Calculations on a Ca–S defect pair (CaHf–SO) in m-hafnium(IV) oxide (charge -1, spin 1/2, on the O site with 3 Hf at a mean 2.08 Å, about C1 symmetry, nucleus: O with 3 Hf at 2.08 to 2.15 Å, 2.57 Å from the atom with the most spin) with PBEsol on HSE06 geometries (remark: this charge is never the stable one; the sign means little, as η is near 1) yield a quadrupole coupling eQVzz/h of ¹⁷O of -1.13 MHz.